First-principles data

compound & functional & remark & nearest surface Mo distance from adsorbate Al [Å] & nearest surface Mo distance from adsorbate C [Å] & nearest surface Mo distance from adsorbate H [Å] & Al-C bond length of the adsorbed species [Å] & longest C-H bond length in the adsorbate [Å] & Al-Cl bond length of the adsorbed species [Å] \\
\hline
Al(CH3)Cl* on Mo(110) & rev-vdW-DF2 & a pose with a barely broken bond is lower; some starts fell apart, so it may be short-lived & 2.71 & 2.43 & 2.17 & 2.09 & 1.13 & 2.13 \\